Computed values

* baddeleyite-type TaNO, at 5 GPa: DFT-HSE06 (remark: doubtful) reciprocal of the direction-averaged inverse hole effective mass 1.208 m0
* AgScS2 (space group #156): DFT-r2SCAN reciprocal of the direction-averaged inverse hole effective mass 0.481 m0, shear modulus (VRH average) 20.66 GPa, Young's modulus E in the Hill approximation 56.71 GPa, C11 114.3 GPa, C12 47.35 GPa
* K3TaSeTe3 (space group #160): DFT-r2SCAN reciprocal of the direction-averaged inverse hole effective mass 0.710 m0, C11 19.71 GPa, C12 10.74 GPa, C13 9.17 GPa, C33 27.82 GPa
* PbGe2SeTe2 (space group #8): DFT-r2SCAN reciprocal of the direction-averaged inverse hole effective mass 0.251 m0
* ordered GeS1.5Se0.5 (space group #8): vdW-DF-C09 reciprocal of the direction-averaged inverse hole effective mass 1.261 m0
* Mg4Zn3O7 (space group #160), -4.5% biaxial strain in the (11-20) plane, other dimensions held: DFT-r2SCAN reciprocal of the direction-averaged inverse hole effective mass 1.252 m0, strain energy 59.50 meV/atom, mean in-plane stress σ_∥ (positive = tensile) -24.54 GPa
* C5H4Br2OS2 (space group C2/c), at 2 GPa: HLE16 reciprocal of the direction-averaged inverse hole effective mass 1.237 m0
* Mg2SnSiN4 (space group I-42m), at 3 GPa: PBEsol+D3 reciprocal of the direction-averaged inverse hole effective mass 1.334 m0
* CaK2Se2 (space group #164), +1.6% biaxial strain in the (10-10) plane, other dimensions held: DFT-PBEsol (remark: doubtful) reciprocal of the direction-averaged inverse hole effective mass 2.233 m0
* BaNb2O6 (space group #51), -1.6% biaxial strain in the (010) plane: DFT-r2SCAN (remark: doubtful) reciprocal of the direction-averaged inverse hole effective mass 2.050 m0
* chalcopyrite AgInS2: DFT-PBEsol (remark: doubtful: the gap is so narrow that the bands may be inverted) reciprocal of the direction-averaged inverse hole effective mass 0.142 m0
* Mg2CdHgSe4 (space group #121): DFT-r2SCAN reciprocal of the direction-averaged inverse hole effective mass 0.350 m0, shear modulus (VRH average) 15.98 GPa, Young's modulus E in the Hill approximation 43.36 GPa, C11 63.73 GPa, C12 44.89 GPa
* Na2LaYSe4 (space group #10): DFT-r2SCAN reciprocal of the direction-averaged inverse hole effective mass 0.676 m0
* CsZn2I5 (space group #5): DFT-HSE06 (remark: doubtful) reciprocal of the direction-averaged inverse hole effective mass 1.195 m0
* CH7P7O4 (space group #7): rVV10 (remark: doubtful) reciprocal of the direction-averaged inverse hole effective mass 1.183 m0
* LiGeN (space group #62): DFT-r2SCAN (remark: doubtful) reciprocal of the direction-averaged inverse hole effective mass 1.287 m0
* C3H6Cl6Si3 (space group #2), at 0.5 GPa: rVV10 reciprocal of the direction-averaged inverse hole effective mass 2.664 m0
* CaSnTi2O6 (space group #99): DFT-r2SCAN reciprocal of the direction-averaged inverse hole effective mass 0.674 m0
* YSc3In2N6 (space group #38), -1.2% biaxial strain in the (001) plane: rSCAN reciprocal of the direction-averaged inverse hole effective mass 0.670 m0, strain energy 4.247 meV/atom, mean in-plane stress σ_∥ (positive = tensile) -4.509 GPa
* C34H44 (space group P-1): HISS (remark: doubtful) reciprocal of the direction-averaged inverse hole effective mass 7.132 m0
* C3H5NS2 (space group P-1), at 6 GPa: rVV10 reciprocal of the direction-averaged inverse hole effective mass 0.941 m0
* ordered Ga0.5Al0.5As (space group #115), +5.4% shear strain between [100] and [001]: DFT (LDA) reciprocal of the direction-averaged inverse hole effective mass 0.155 m0, strain energy 11.45 meV/atom, tangential stress 3.050 GPa
* scheelite-type SrMoO4 (space group #88): vdW-DF2 reciprocal of the direction-averaged inverse hole effective mass 2.837 m0
* MgZn3S2Se2 (space group #35): DFT-PBEsol reciprocal of the direction-averaged inverse hole effective mass 0.362 m0, shear modulus (VRH average) 26.16 GPa, Young's modulus E in the Hill approximation 69.36 GPa, isotropic Poisson ratio (VRH) 0.326, polycrystalline P-wave velocity 4.878 km/s